DFT results

bare AlN (10-10) substrate, surface N atom (bonded to 4 Al; 0.1 Å below the adsorbate-free surface's top heavy atom) beside reacted CF2 (split into CF (on Al and N) and F (on Al)), adsorbate coverage of 1.08 per nm² / r2SCAN+rVV10 (remark: other products may be lower) / smallest bond length d(N–Al): 1.87 Å / longest N-Al bond distance: 1.95 Å
OSiO(a) → SiO(a) + O(a) on Al3Sc(111)-Al/Sc / optB88-vdW//rev-vdW-DF2 (remark: the same calculation in rev-vdW-DF2 missed its lab check) / activation energy (Ea) relative to the adsorbed reactant state: 0.17 eV
gaseous HfI(NMe2), name: (dimethylamido)iodohafnium / ωB97M-V without VV10//ωB97X-D3(BJ) (remark: not checked against measurements) / static isotropic electronic polarizability α_iso: 20.4 Å^3
Mo_i in amorphous Ta2O5, q = +3, midgap Fermi level, mean over the most stable site in each supercell / HSE06 on r2SCAN geometries (remark: not checked against measurements; a learned potential made the glass) / solution energy relative to a free Mo atom: -6.83 eV
one Re atom on free-standing pristine monolayer 1H-MoSe2, where it lands / r2SCAN+rVV10 / Bader effective charge of Re, positive for electron loss: 0.43 e / μ_Re (Hirshfeld): 1.97 μ_B / total spin magnetic moment: 3 μ_B / d_min(Re–Se): 2.34 Å / d_min(Re–Mo): 2.67 Å
a-SiO2 (4.1 OH/nm²), tricarbonyl(trimethylenemethane)ruthenium adsorbed on a full inhibitor layer of butanoic acid (bound by nPrCOOH + OH* → C4H7O2* + H2O; 3.4 per nm²), supercell area of 1.45 nm² / optB88-vdW//r2SCAN+rVV10 (remark: not checked against measurements; one patch of a glass that a learned potential made; the slab has a lower form) / molecular adsorption energy (negative if bound): -0.94 eV
Ca-Ti co-doped wurtzite AlN with 8.33% Ca and 8.33% Ti on the cation sites, (0001) monodomain film, in-plane biaxial strain -1%, a single quasi-random Al40Ca4Ti4N48 configuration / r2SCAN+rVV10 (remark: not checked against measurements) / piezoelectric coefficient e33: 1.45 C/m² / piezoelectric coefficient e31: -0.60 C/m² / piezoelectric coefficient e15: -0.40 C/m² / e31,f: -1.14 C/m²
amorphous multicomponent oxide with In, Ga and Zn cations in a mole ratio of 2:2:1, Zn atom (bonded to 4 O at 1.91 to 2.02 Å), quenched structure 8, no defects / r2SCAN (remark: such values missed their lab check; a learned potential made the glass) / C_Q (e²qQ/h) of ⁶⁷Zn: 17.4 MHz / ηQ: 0.80
polar orthorhombic (Pca21) HfO2, (011) film at +1% in-plane biaxial strain, single-domain switching, polar and nonpolar (spacer) layers trading places / r2SCAN+rVV10 (remark: this method missed its lab check; real films switch at far lower fields) / intrinsic Ec from the steepest slope of the path (forward): 18.3 MV/cm / intrinsic coercive field for backward switching, from the steepest slope of the energy path: 18.1 MV/cm
the gas-phase dissociation nBuNH2 → CH3CH2CH2CHNH2 + H, parent molecule: butylamine / CCSD(T)//ωB97X-D3(BJ) (remark: not checked against measurements) / energy required to break the bond at T = 0 K: 3.92 eV
titanium nitride [Fm-3m], substitutional B on the N site at the maximum of the generalized stacking fault energy (GSFE) curve for 1/2[1-10] slip on the (110) plane / r2SCAN / net atomic charge of B from Bader analysis, site nearest the fault plane: -1.66 e / shortest interatomic distance from B at the site adjacent to the fault plane (closest site): 2.036 Å / boron Bader net charge away from the fault (bulk-like site): -1.79 e / dNN(B) far from the fault: 2.116 Å / relaxation volume Ω_rel in the bulk-like region distant from the fault: 3.2 Å^3
reaction Ti(CH3NCH2)(N(CH3)2)3* → Ti(N(CH3)2)3* + CH3NCH2* on Si-terminated TiSi(210) (axes b < c < a) / rev-vdW-DF2 (remark: the barrier may be too low, as DFT didn't follow the whole path) / Ti-N bond length in the transition state (breaking bond): 3.08 Å / imaginary frequency of the transition state (magnitude, rigid slab): 90 cm-1 / net Bader charge on the adsorbate in the activated complex: -0.42 e / ZPE correction to Ea,fwd: -0.03 eV